Calculated properties

Formula	Symmetry	Method	Result
monoclinic Pt3SnS8	#12	r2SCAN+D3(BJ)	cell parameter a 22.37 Å; b 3.575 Å; lattice parameter c 6.183 Å; crystallographic density D_x 6.706 g/cm³; mean distance to the closest neighbouring atom 2.404 Å; conventional-cell β 105.9 degrees
cubic ZnAuGe	#216	r2SCAN	cell parameter a 6.076 Å; crystallographic density D_x 9.917 g/cm³; mean distance to the closest neighbouring atom 2.631 Å
rhombohedral Rh3V	#166	r2SCAN	cell parameter a 5.336 Å; lattice parameter c 6.539 Å; crystallographic density D_x 11.11 g/cm³; mean distance to the closest neighbouring atom 2.668 Å; mean interatomic distance between vanadium and its 12 nearest neighbouring atoms 2.669 Å
rhombohedral RhLa2	#166	PBEsol	cell parameter a 4.242 Å; lattice parameter c 16.97 Å; crystallographic density D_x 7.170 g/cm³; mean distance to the closest neighbouring atom 2.844 Å